Simulation summary

V_O–F pair near the orthorhombic HfO2(100)/amorphous SiO2 heterointerface, 0.7 Å from interface 1, on the orthorhombic HfO2 side
functional: hybrid DFT (HSE06)
remark: one site in one model; a lower state of another sort isn't counted; not checked against measurements
binding energy (positive if bound) relative to a free F atom (Fermi level at the VBM of orthorhombic HfO2): 2.49 eV
binding energy (positive if bound) relative to a free F atom (Fermi level at mid-gap of orthorhombic HfO2): 5.51 eV

near-interface V_O–F complex for SiO2 on Si0.75Ge0.25(110) pseudomorphically strained to Si, distance from interface 1 into the amorphous SiO2: 0.3 Å
functional: hybrid DFT (HSE06)
remark: one site in one model; not checked against measurements
E_bind of F (isolated-atom reference, positive = stable against loss of the atom), same charge 0 with and without the atom: 3.78 eV
binding energy relative to an isolated F atom (positive if bound) with the Fermi level at the valence band maximum of Si0.75Ge0.25: 4.46 eV
energy cost of removing the bound F as a free atom with E_F at mid-gap of Si0.75Ge0.25: 4.01 eV
energy released on binding a free F atom with the Fermi level at the bottom of the Si0.75Ge0.25 conduction band: 4.05 eV